Simulation summary

formula, space group, functional, electronic permittivity in PBEsol
triclinic V₂ZnO₆, "P1̄, triclinic", "PBEsol, on the structure from r²SCAN", 2.71